{"compound": "WSnS2Se2", "space_group": "No. 187", "system": "In at the Sn position, substitution level 1/4", "method": "r²SCAN+SOC", "remark": "doubtful: it includes the strain energy of another functional's geometry", "ΔE_sub [eV]": -0.55}
{"compound": "Ti4TaV3C4", "space_group": "No. 160", "system": "Zr at the Ti position (site 2 of 2), substitution level 1/8", "method": "OFR2", "remark": "doubtful: it includes the strain energy of another functional's geometry", "ΔE_sub [eV]": 0.35}
{"compound": "CsScS2", "space_group": "No. 194", "method": "SOGGA", "average electron effective mass [mₑ]": 0.54}
{"compound": "CaPt2Ga2", "space_group": "No. 129", "method": "HISS+SOC", "electronic density of states near the Fermi level (within about 0.2 eV) [states/eV per atom]": 0.326}